Calculated properties

Calculations on Cl⁺ fragment ion production via e⁻ + MoClBr4 → MoBr4 + Cl⁺ + 2e⁻ in the gas phase with PBE0-D3(BJ)//ωB97X-D3(BJ) (remark: not checked against measurements) yield a thermochemical threshold energy at 0 K of 14.81 eV.